{"compound": "t-Hf₀.₅Zr₀.₅O₂ (101) slab in vacuum (P42/nmc, 6 cation layers)", "system": "indexed on a 3.6 × 3.6 × 5.2 Å cell, Hf and Zr in alternate planes, bare, doped with 1 Ce for Hf per 45 Å² cell, dopants in the second cation layer", "method": "r²SCAN+rVV10", "remark": "this method missed its lab check", "Ce segregation energy relative to the film center, negative when favorable [eV per Ce]": 0.057}